{"compound": "As on Ga's site near the interface of Al2O3 on cation-terminated In0.5Ga0.5As(001)", "system": "3.1 Å into the In0.5Ga0.5As from interface 1, the upper cation-terminated (001) face of In0.5Ga0.5As against Al2O3", "method": "TASK", "remark": "one site in one model; the defect moves or rebonds away from this site; the same calculation in HSE06 missed its lab check", "energy of the +1/0 transition level relative to the valence-band edge of In0.5Ga0.5As [eV]": 0.42}